Within one-shot HSE06 on r²SCAN+rVV10 orbitals and geometries, an isolated slab with 2 metal-atom layers built from bulk ferroelectric Pca21 Hf0.5Zr0.5O2 in the (010) orientation (polar axis [001], Hf planes alternating with Zr planes, O → 2 F substitution at a coverage of 2 per 27 Å² on each surface) (remark: not checked against measurements; the bare film is only metastable; it may have no barrier to the lower form; only metastable) is found to have a change in ionization potential relative to the bare film (from the bulk VBM, averaged over both surfaces) of 2.68 eV. Within HSE06 on r²SCAN+rVV10 geometries, a free-standing (100) film of 6 cation layers cut from antipolar orthorhombic (Pbca) HfO2 (indexed on a 10.0 × 5.2 × 5.0 Å cell, with 4 H2O taken up on each face per 26 Å² cell) (remark: not checked against measurements; the bare film is only metastable; some molecules are loosely bound and turn easily; sensitive to the arrangement of H) is found to have a change in ionization potential relative to the bare film (from the bulk VBM, averaged over both surfaces) of 0.05 eV. Within r²SCAN+rVV10, a free-standing (100) film of 6 cation layers cut from antipolar orthorhombic (Pbca) ZrO2 (indexed on a 10.1 × 5.3 × 5.1 Å cell, with 1 NH3 taken up on each face per 27 Å² cell) (remark: not checked against measurements; the bare film is only metastable; sensitive to the arrangement of H) is found to have a change in ionization potential relative to the bare film (from the bulk VBM, averaged over both surfaces) of -2.00 eV.